compound & space group & case & theory & result \\
\hline
Ge$_{10}$Te$_3$ & Im$\bar{3}$ & - & HSE & computed least direct gap 0.79 eV; computed band gap with spin-orbit coupling 0.65 eV \\
Sc$_2$SiBSe & P$\bar{6}$m2 & spin-orbit: if heavy & r²SCAN & resistivity at 300 K of a square wire 8 nm wide in r2SCAN, with any correction for spin-orbit coupling 18.2 μΩ cm \\
Zr$_8$ON$_6$ & Fm$\bar{3}$m & - & r²SCAN & net moment 0.00 μB/atom \\
AgAuGa$_2$Te$_4$ & I$\bar{4}$ & temperature: 300, mass of: Au, mass: 107.9 & Boltzmann equation in r2SCAN+rVV10, with Au's mass set to 107.9 & share of the lattice thermal conductivity that is tunnelling between modes at 300 K by the Boltzmann equation in r2SCAN, with one element's mass changed 14.97 %; share of the heat-carrying phonons' scattering that is by four-phonon collisions at 300 K by the Boltzmann equation in r2SCAN, with one element's mass changed 34.3 %; free path beyond which half of the heat is carried at 300 K by the Boltzmann equation in r2SCAN, with one element's mass changed 9.8 nm; lattice thermal conductivity along a at 300 K by the Boltzmann equation in r2SCAN, with one element's mass changed 0.77 W/(m K); lattice thermal conductivity along b at 300 K by the Boltzmann equation in r2SCAN, with one element's mass changed 0.77 W/(m K); lattice thermal conductivity along c at 300 K by the Boltzmann equation in r2SCAN, with one element's mass changed 0.66 W/(m K) \\